3C-SiC (F-43m), Ir on C's site / r²SCAN / nearest-neighbour Ir–Si distance, charge state +1 2.18 Å / off-center displacement of Ir (charge state +1) 0.00 Å